Simulation summary

At the HSEsol level, KLaHgBr6 [P312, trigonal] (at p = 1 GPa) (remark: without LO-TO splitting) shows a highest Γ-point phonon frequency of 172 cm-1.